{"compound": "gas-phase ligand swap Sb(N(CH₃)₂)3 + SiH₂Cl₂ → Sb(N(CH₃)₂)2Cl + SiH₂ClN(CH₃)₂", "method": "ωB97X-D3(BJ)", "d(Sb–Cl) of the new bond in the first product [Å]": 2.39, "Mayer bond order of the new Sb-Cl bond in the first product": 0.91, "Hirshfeld charge q(Sb) in the first product [e]": 0.47, "r(Si–N) for the bond formed in the second product [Å]": 1.70, "Si-N Mayer BO (bond formed, product 2)": 1.21, "q_Hirshfeld(Si) in product 2 [e]": 0.36}